compound & symmetry & system & functional & remark & E_saddle,max − E_sub [eV] \\
\hline
Zr & P63/mmc & Si migration by the interstitial mechanism & r2SCAN & this method missed its lab check & 1.79 \\
Ta & Im-3m & diffusion of interstitial Cu & RPBE on r2SCAN geometries & the same calculation in r2SCAN missed its lab check & 2.90 \\
Ti & P63/mmc & diffusion of interstitial Mn & RPBE on r2SCAN geometries & the same calculation in r2SCAN missed its lab check & 1.26 \\
W & Pm-3n & diffusion of interstitial Ru & r2SCAN & this method missed its lab check & 7.57 \\